Simulation summary

formula	system	theory	remark	quadrupole coupling C_Q of ⁷¹Ga [MHz]
low-density a-InGaZnO₄ model with ρ = 5.53 g·cm⁻³	Ga atom (bonded to 4 O at 1.82 to 1.90 Å), defect-free quenched configuration #8	LAK on r²SCAN geometries	such values missed their lab check; a learned potential made the glass	20.8